Computed values

rhombohedral Fe7O9F3 [R3] / r²SCAN+U / computed band gap: 1.22 eV
orthorhombic LiAgIn2Se4 [P222_1] / hybrid DFT (HSE06) / computed band gap: 1.67 eV